PET-MAD-S 1.6 (machine-learned potential) run on TiVSi₄ (F222), (110)-oriented surface, 6.1 Å slab finished: surface energy σ = 2.67 J m⁻²
DFT (r2SCAN) run on Fe₂PtNi₉ (P3̄m1), (0001)-oriented surface, 12.4 Å slab (remark: doubtful: it includes the strain energy of another functional's geometry) finished: surface energy σ = 2.29 J m⁻²
PW91 run on PbSnTe2 (P4/mmm), (110) surface, 16.2 Å film (remark: doubtful: it includes the strain energy of another functional's geometry) finished: surface energy σ = 0.06 J m⁻²
DFT (PBEsol) run on Mg₄ZnO₅ (Immm), (001)-oriented surface, 7.5 Å slab finished: surface energy σ = 2.36 J m⁻²
PET-OMat-S (machine-learned potential) run on HfTiVN₃ (P3m1), (112̄0)-oriented surface, 6.1 Å slab finished: surface energy σ = 2.32 J m⁻²
DFT (r2SCAN) run on chalcopyrite CuInSe2 (I-42d), (110) surface, 6.1 Å film finished: surface energy σ = 0.40 J m⁻²
DFT (PBEsol) run on RbPb₂AsBr₂ (P6̄m2), (112̄0)-oriented surface, 6.4 Å slab finished: surface energy σ = 0.32 J m⁻²
DFT (r2SCAN) run on ScInN₂ (P4/mmm), (110)-oriented surface, 9.1 Å slab finished: surface energy σ = 1.10 J m⁻²
DFT (PBEsol) run on B20 PtAl (P213), (001) surface, 9.8 Å film finished: surface energy σ = 1.65 J m⁻²
TPSS run on AlBN2 (P3m1), (11-20) surface, 5.7 Å film (remark: doubtful: it includes the strain energy of another functional's geometry) finished: surface energy σ = 0.69 J m⁻²
SevenNet-l3i5 (machine-learned potential) run on YPtGa (P6̄2m), (101̄0)-oriented surface, 12.6 Å slab finished: surface energy σ = 1.12 J m⁻²
DFT (PBEsol) run on InCu₃O₂ (R3̄m), (0001)-oriented surface, 9.7 Å slab finished: surface energy σ = 0.17 J m⁻²
EAM (force field) run on Fe5Ni (Cmmm), (010) surface, 3.9 Å film finished: surface energy σ = 1.62 J m⁻²
MACE-MPA-0 (machine-learned potential) run on rutile vanadium(IV) oxide, (100)-oriented surface, 11.3 Å slab finished: surface energy σ = 0.77 J m⁻²
revTPSS run on trigonal Te (P3121), (10-11) surface, 17.9 Å film (remark: doubtful: it includes the strain energy of another functional's geometry) finished: surface energy σ = 0.47 J m⁻²
DFT (PBEsol) run on HfMoCN (P3m1), (11-20) surface, 7.4 Å film finished: surface energy σ = 2.90 J m⁻²
WC run on K₂PbSiTe₄ (C2/m), (010)-oriented surface, 10.5 Å slab (remark: doubtful: it includes the strain energy of another functional's geometry) finished: surface energy σ = 0.13 J m⁻²
DFT (PBEsol) run on Ta₂NbN₃ (P6̄2c), (101̄0)-oriented surface, 13.6 Å slab (remark: doubtful: it includes the strain energy of another functional's geometry) finished: surface energy σ = 3.34 J m⁻²
PET-MAD-S 1.6 (machine-learned potential) run on CdZn₄S₃Te₂ (R3m), (112̄0)-oriented surface, 4.1 Å slab finished: surface energy σ = 0.27 J m⁻²
DFT (PBEsol) run on IrPd₂NiGe₂ (P4/nmm), (100)-oriented surface, 3.7 Å slab finished: surface energy σ = 1.63 J m⁻²
PBEsol+D3(BJ) run on Cd₂SSe (P4/mmm), (110)-oriented surface, 13.8 Å slab (remark: doubtful: it includes the strain energy of another functional's geometry) finished: surface energy σ = 0.66 J m⁻²
PW91 run on Mg₂SSe (P3m1), (112̄0)-oriented surface, 10.4 Å slab (remark: doubtful: it includes the strain energy of another functional's geometry) finished: surface energy σ = 0.46 J m⁻²
r²SCAN+rVV10 run on CoRu (P4/mmm), (110) surface, 3.6 Å film (remark: doubtful: it includes the strain energy of another functional's geometry) finished: surface energy σ = 2.88 J m⁻²
DFT (r2SCAN) run on C₂Si (P3m1), (112̄0)-oriented surface, 7.3 Å slab finished: surface energy σ = 2.44 J m⁻²